First-principles data

Cs3Au2I (space group Immm), -3% uniaxial strain along [001]
functional: DFT-LDA
calculated direct band gap: 2.707 eV

half-Heusler TiIrAs (space group F-43m)
functional: RPA@r²SCAN
heat of formation: -0.85 eV/atom

triclinic Co2Ir2Sb4TeSe3 (space group P1)
functional: DFT (PBEsol)
bulk modulus: 131 GPa

tetragonal HfTi2Ga (space group P4/mmm)
functional: HSE06 hybrid DFT
mean density of states in a window of roughly ±0.2 eV centred on EF: 0.629 states/eV per atom

cubic GeF4 (space group I-43m), at 2 GPa
functional: rVV10
remark: without LO-TO splitting
top zone-centre optical mode: 706 cm^-1

rhombohedral Sn3SeS5 (space group R3), -2.25% uniaxial strain along [11-20], other dimensions held
functional: rVV10
remark: without LO-TO splitting
top zone-centre optical mode: 311 cm^-1

InGaAlSbP4 (space group Pm)
functional: r2SCAN meta-GGA
average distance from Al to its 4 nearest neighbors: 2.435 Å
average distance from Sb to its 4 nearest neighbors: 2.657 Å

KGaSe2 (space group I4/mcm), on the lattice of KGaPo2
functional: PET-MAD-S 1.6 (machine-learned potential)
lowest zone-center optical phonon frequency (negative if imaginary): -45.91 cm^-1

tetragonal HfNbSi2As2 (space group P4mm)
functional: rev-vdW-DF2
mean density of states in a window of roughly ±0.2 eV centred on EF: 0.266 states/eV per atom

rhombohedral KHBr2 (space group R-3m), on the lattice of KHCl2
functional: vdW-DF2
lowest zone-center optical phonon frequency (negative if imaginary): 76.79 cm^-1

tetragonal ordered Hf0.5Ti0.5Li (space group P4mm)
functional: DFT (PBEsol)
remark: without LO-TO splitting
top zone-centre optical mode: 348 cm^-1

rhombohedral CdSe (space group R3m)
functional: DSH
calculated bandgap: 1.72 eV
measured: CdSe (phase not stated): band gap 1.73 eV (bulk (large) crystals)

orthorhombic Y2AuGe (space group Amm2)
functional: r²SCAN-L
mean atomic volume: 23.7 Å³ per atom

orthorhombic SiC (space group Cmmm), at 3 GPa
functional: BEEF-vdW
lowest zone-center optical phonon frequency (negative if imaginary): 252.5 cm^-1

Cu2HgSnS3Te (space group Cm)
functional: DFT (PBEsol)
bulk modulus: 67 GPa

monoclinic Ba4S3O (space group C2/m)
functional: DFT (PBEsol)
heat of formation: -2.15 eV/atom

rhombohedral Sr2Rh3Sn (space group R-3m)
functional: WC
remark: doubtful: it includes the strain energy of another functional's geometry
heat of formation: -0.51 eV/atom

BaMg2AgAu (space group I4mm)
functional: r²SCAN+SOC
mean density of states in a window of roughly ±0.2 eV centred on EF: 0.470 states/eV per atom

tetragonal Rb2KTeH (space group P4/mmm)
functional: SG4
bulk modulus: 15 GPa

trigonal BaMnWO6 (space group P312), +2% uniaxial strain along [11-20]
functional: PBEsol+U+SOC
largest local magnetic moment (spin contribution): 3.049 μ_B
maximum absolute site-resolved orbital moment m_orb: 0.026 μ_B

tetragonal Mg4Cd3O7 (space group I4/mmm)
functional: AM05
remark: doubtful: it includes the strain energy of another functional's geometry
heat of formation: -1.98 eV/atom

PdCuAl2 (space group Fm-3m)
functional: r2SCAN meta-GGA
mean atomic volume: 13.6 Å³ per atom

CaLaPdZn2 (space group Imm2), +2.4% biaxial strain in the (100) plane, other dimensions held
functional: r2SCAN meta-GGA
calculated bandgap: 0.00 eV

orthorhombic TiTaRuAl (space group Pmmm)
functional: rMS-RPBEl
calculated bandgap: 0.00 eV